A substitutional Ba impurity at the Sr site (9-fold site) in Cu2O7Sr3 [I4/mmm, tetragonal] (sublattice concentration 1/12) was studied in DFT (r2SCAN), where its lattice constant a equals 3.863 Å, its cell parameter along the c axis equals 19.88 Å, its avg. dopant–NN distance (9 neighbors) equals 2.711 Å and its volumetric strain based on volume per atom equals 1.012 %.